{"compound": "a-Si3N4 (NH2 areal density = 4.3 nm⁻², NH areal density = 4.3 nm⁻²)", "system": "etch step (*N)3SiF + HCl(g) → (*N)2SiClF + *NH (HCl breaking the Si-N back bond), cleavage of the 1.73 Å bond of the Si initially coordinated by F at 1.60 Å and N at 1.73, 1.76 and 1.78 Å, cell area 1.16 nm²", "method": "transition-state theory on RPBE//r2SCAN+rVV10", "remark": "r2SCAN+rVV10 missed its lab check on barriers; a higher saddle may lie on the way; a lower path may exist; a proton is already shared or passed in the adsorbed state; its edge-sharing tetrahedra may be unusually reactive; one patch of a glass that a learned potential made; one site of one small amorphous model; the surface is metastable, as it has a lower form", "log₁₀[k(25 °C)/s⁻¹] for reaction from the adsorbed complex": -10.9, "log₁₀[k(250 °C)/s⁻¹] for reaction from the adsorbed complex": -0.9, "log₁₀[k(600 °C)/s⁻¹] for reaction from the adsorbed complex": 4.5}
{"compound": "amorphous SiO2 (4.1 OH/nm²)", "system": "etch step (*O)3SiF + HF(g) → (*O)2SiF2 + *OH (HF breaking the Si-O back bond), one Si at the site coordinated before the step to F at 1.59 Å and O at 1.60, 1.63 and 1.63 Å, 1.45 nm² simulation cell", "method": "transition-state theory on ωB97M-V//r2SCAN+rVV10", "remark": "r2SCAN+rVV10 missed its lab check on barriers; one patch of a glass that a learned potential made; one site of one small amorphous model; the reference surface relaxed to a lower form; the surface is metastable, as it has a lower form", "log10 of the rate coefficient in s⁻¹ for crossing the activation barrier from the adsorbed state, 25 °C": -8.6, "log10 of the rate coefficient in s⁻¹ for crossing the activation barrier from the adsorbed state, 250 °C": 0.4, "log10 of the rate coefficient in s⁻¹ for crossing the activation barrier from the adsorbed state, 600 °C": 5.3}